Simulation summary

SCAN0 gives triclinic Ge4 Pd4 S1 Se3 in P1 (remark: doubtful: it includes the strain energy of another functional's geometry) a ΔH<sub>mix</sub> relative to PdGeS (Pca21) and PdGeSe (Pca21) of 6.874 meV atom⁻¹.
DFT-PBEsol gives neutral Ta<sub>Pd</sub> (site 4 of 4) in tetragonal Pd9 Ta1 Y2 in P4/mmm (24-atom cell, from the pure elements) a formation energy E<sub>f</sub> of 2.28 eV.
MS0 gives neutral V<sub>Ta</sub> (next to 1 Nb, 8 Ru, 4 Ta and 1 Ti) in tetragonal Nb3 Ru6 Ta2 Ti1 in I4mm (24-atom cell, from the pure elements) (remark: doubtful: it includes the strain energy of another functional's geometry) a formation energy E<sub>f</sub> of 2.39 eV.
r2SCAN+D3(BJ) gives monoclinic Bi1 S12 Sb7 in Pm a calculated bandgap energy of 1.44 eV.
hybrid DFT (HSE06) predicts that Al<sub>In</sub> in orthorhombic In2 Mg1 Sr8 in Immm (1 in 6) (remark: doubtful: it includes the strain energy of another functional's geometry) has an energy of substitution of 0.85 eV.
WC gives a (001) slab of tetragonal Ge1 Hf1 V1 in P4/nmm (14.4 Å film) an E<sub>vac</sub> − E<sub>F</sub> of 2.99 eV.
DFT (r2SCAN) predicts that a film, in (100) orientation, of Co1 Ir2 Ru1 (about 8 Å thick ({110} on the underlying tetragonal axes)) has a density of states N(E) averaged over approximately E<sub>F</sub> ± 0.2 eV of 1.083 states/eV per atom, a degree of spin polarisation around E<sub>F</sub> of -8.06 % and a largest atomic spin magnetic moment of 2.087 Bohr magnetons.
PBEsol+DMFT gives a (110) slab of tetragonal Co1 Fe4 Ga1 in P4/mmm (8.1 Å film) a largest screened d-shell local moment in the paramagnetic phase of 2.475 Bohr magnetons and a largest equal-time local magnetic moment of any d shell of 2.732 Bohr magnetons.
rSCAN gives tetragonal Pd2 Si2 Y1 in I4/mmm a density of states N(E) averaged over approximately E<sub>F</sub> ± 0.4 eV of 0.471 states/eV per atom.
DFT-PBEsol predicts that cubic Fe2 Ge1 Mn1 in F-43m has an elastic modulus C<sub>12</sub> of 193.3 GPa, an elastic modulus C<sub>44</sub> of 153.0 GPa, a largest atomic spin magnetic moment of 2.345 Bohr magnetons, a VRH Poisson's ratio of 0.307, a polycrystalline P-wave velocity of 6.408 km/s and a transverse sound velocity v<sub>t</sub> of the polycrystalline aggregate of 3.384 km/s.
r2SCAN0 predicts that tetragonal Ca1 O6 Sr1 Zr2 in I-42m has a calculated bandgap energy of 6.51 eV.
DFT (r2SCAN) gives Sb substituting for Cu in CaCuPtO4 in Imma (1 in 4) (remark: doubtful: the moment doesn't fit the electron count, so bands are partly filled on this k-mesh) a reflectance at 589 nm of 19.79 %, an index of refraction n for 589 nm light of 2.567, an extinction coefficient k at 589 nm of 0.280, an index of refraction n for 193 nm light of 2.089 and an extinction coefficient k at 193 nm of 1.613.